Simulation summary

Compound, System, Theory, Remark, Result
conversion of MoF6(g) + 2 SiCl4(g) + 7 H2(g) into MoSi2(s) + 8 HCl(g) + 6 HF(g), -, RPBE//rev-vdW-DF2, "this method missed its lab check, putting depositions too far uphill", ΔE_rxn (electronic) 5.24 eV; reaction Gibbs energy at 200 °C with all gaseous species at partial pressures of 1 bar 2.50 eV; reaction Gibbs energy at 300 °C with all gaseous species at partial pressures of 1 bar 1.85 eV; reaction Gibbs energy at 400 °C with all gaseous species at partial pressures of 1 bar 1.21 eV
SnF4(001) surface, "reaction Sn(NH3)2* + 4 F* → Sn vacancy + SnF4(NH3)2(g) at a top Sn atom (originally bonded to 6 F), cell area 1.65 nm²", HSE06-D3(BJ)//r2SCAN+rVV10, not checked against measurements, ΔE_des of the etch product 4.09 eV
"Ti_6/CoSi2(111) (bare, Si-Co-Si-terminated)", "most favorable adsorption geometry found, cluster unreacted with the surface", r2SCAN+rVV10, "this method missed its lab check; a much lower form may have been missed; a larger cell may hold a lower, longer shape; rests on an intact structure that is metastable against reacting with the surface; the flat form may be barely stable, or a saddle; the heaped form may be barely stable, or a saddle; the flat form isn't level", "cluster binding energy per atom vs. separated adatoms on the surface (positive = bound) -1.26 eV; energy to remove one atom from the cluster as an isolated adatom -1.02 eV; ΔE per atom relative to bulk metal -0.34 eV; cohesive energy per atom of the adsorbed cluster, including its bonding to the surface, vs. free atoms (positive = bound) 5.21 eV; binding energy relative to separate adsorbed clusters of 4 and 2 atoms (positive if bound) -1.36 eV"
single hafnium atom on the ruthenium (0001) surface covered by a full monolayer of hydrogen at fcc hollow sites, -, r2SCAN+rVV10, "this method missed its lab check on metal adatoms; one such structure, met by chance", E_ads (free-atom reference) after it has entered or rearranged the surface -6.414 eV
gaseous Zn(CF3), name: (trifluoromethyl)zinc, binary-encounter-Bethe (BEB) theory on G0W0 levels//ωB97X-D3(BJ), not checked against measurements, "electron-impact ionization rate constant (Maxwellian EEDF, T_e = 2 eV) 1.9e-16 m³/s; electron-impact ionization rate constant (Maxwellian EEDF, T_e = 3 eV) 1.3e-15 m³/s; electron-impact ionization rate constant (Maxwellian EEDF, T_e = 5 eV) 8.1e-15 m³/s; electron-impact ionization rate constant (Maxwellian EEDF, T_e = 10 eV) 4.5e-14 m³/s"
α-cristobalite SiO2(101) with 4.9 single silanols per nm², "gain peak (mostly the O-H stretch of OH bonded to Si) in the infrared difference spectrum (after less before, reacting groups only, field normal to the surface, 20 cm-1 line width) of the step O-HfI3* + H2S → O-HfI2(SH)* + HI (earlier: HfI4 binds at O-H and loses I as HI), 1.6 nm² cell", r2SCAN+rVV10, not checked against measurements; the product may have lower forms, IR intensity gained per cell (single-line equivalent at equal height) 3.4 km/mol
In-Zn-O in the amorphous phase (In:Zn at. ratio 1:3), "O atom (neighbours Zn at 1.89 Å (which has 3 O), Zn at 2.06 Å (4 O), Zn at 2.06 Å (4 O), In at 2.25 Å (5 O); 1.57 Å from the defect) at an O vacancy (charge +2; the missing O was bonded to 1 In and 3 Zn; nearest metals Zn at 2.1 Å, Zn at 2.1 Å, In at 2.5 Å, Zn at 2.8 Å and In at 3.3 Å), 1 eV broadening applied, energy calibrant: measured ZnO peak", LAK with a full core hole on r2SCAN geometries, such values missed their lab check; a learned potential made the glass, "O K-edge absorption onset at a cross section of 0.25 Mb 531.84 eV; O K-edge XAS centroid (528–548 eV) 538.37 eV; X-ray absorption peak energy E_p (O K edge, 1st of 4 peaks) 533.6 eV; O K-edge XAS peak position (peak 2 of 4) 536.1 eV; O K-edge XAS peak energy E_peak (3rd of 4) 540.5 eV; oxygen K-edge absorption peak energy (4th of 4 peaks) 544.2 eV"
Ga-Zn-O in the amorphous phase (Ga:Zn at. ratio 2:1), "Ga atom (bonded to 4 O; 3.73 Å from the defect) at an O vacancy (charge 0; the missing O was bonded to 2 Ga and 1 Zn; nearest metals Ga at 1.6 Å, Zn at 1.8 Å, Ga at 2.3 Å, Ga at 2.5 Å and Zn at 3.4 Å)", r2SCAN, not checked against measurements; a learned potential made the glass; with the core hole its sign may differ, initial-state Ga 1s binding energy relative to the average for gallium in the defect-free film 0.15 eV; defect-induced initial-state shift in the Ga 1s binding energy of the same atom 0.36 eV
"breaking of the Si-Ge bond in a cluster model of SiGe, Si(GeH3)(OH)F-GeH3, on reaction with HF in the aqueous phase", "3 added explicit waters, c(etchant) = 1 mol/L, along the associative path", ωB97M-V/C-PCM//B3LYP-D4, "this method missed its lab check; in ωB97M-V/SMD it lies below a neighboring minimum, so is no barrier from that side", ΔG(separated reactants → TS3) at 25 °C with 2 H transfers in TS3 48.1 kJ mol⁻¹
gas-phase reaction Ti(C5Me5)H3 → Ti(C5Me5)H2 + H, -, a collision-limit estimate on CCSD(T)//PBE0-D3(BJ), not checked against measurements; a structure keeps a stray imaginary mode, log₁₀ of the upper-bound high-pressure-limit rate coefficient in s⁻¹ at 200 °C -10.5; log₁₀ of the upper-bound high-pressure-limit rate coefficient in s⁻¹ at 300 °C -5.6; log₁₀ of the upper-bound high-pressure-limit rate coefficient in s⁻¹ at 400 °C -2.2
monoclinic HfO2, "O-site vacancy next to a Lu substitutional on Hf, charge 0, spin 1/2, on the O site with 3 Hf at a mean 2.08 Å, about C1 symmetry, nucleus: O with 3 Hf at 2.05 to 2.11 Å, 2.11 Å from the atom with the most spin", DD-PBE0 on HSE06 geometries, -, isotropic ¹⁷O hyperfine constant A_iso -5.52 MHz; uniaxial hyperfine constant b of the oxygen-17 nucleus (A∥ = a + 2b) -3.23 MHz; integrated spin magnetization in the atom's Voronoi volume 0.049 electrons
"(2×1)-reconstructed Si(100) surface with one Si–OH and one Si–H per dimer, all Si–OH on the same side of the row", "Cl atom (bonded to Si of the surface) of reacted PCl3 (split into Cl2P (on Si) and Cl (on Si)), coverage 0.85 × 10¹⁴ cm⁻²", r2SCAN on r2SCAN+rVV10 geometries, "the surface is metastable, as it has a lower form; other products may be lower", "initial-state Bader charge of Cl (no core hole) -0.77 e; final-state partial charge on Cl from Bader analysis, including the charge of the core hole -0.05 e; ΔN_Bader of the adsorbate (core-hole state minus ground state, overestimates charge transfer) 0.23"